Computed values

trigonal AgAu₆Sn₅ (#156); PBEsol; calculated VBM–CBM gap 0.00 eV
cubic strontium cobaltite, -2.4% biaxial strain in the (001) plane; HSE06; calculated VBM–CBM gap 0.00 eV
tetragonal Sr₂TiSnO₆ (#123); HSE06; calculated VBM–CBM gap 3.44 eV
trigonal Hf₂TiO₆ (#164), at 20 GPa; PBE0; calculated VBM–CBM gap 4.41 eV